First-principles data

| Compound | System | Functional | Remark | Nuclear stopping cross section at 299 eV [eV Å²] | Nuclear stopping cross section at 897 eV [eV Å²] | Nuclear stopping cross section at 2988 eV [eV Å²] | Nuclear stopping cross section at 8965 eV [eV Å²] |
|---|---|---|---|---|---|---|---|
| silicon–iron neutral-atom pair in isolation | lowest electronic state obtained, classical binary collision, repulsive part of the potential only, iron on silicon at rest, incident energy in the lab frame | scalar-relativistic r2SCAN | not checked against measurements | 382 | 695 | 1120 | 1530 |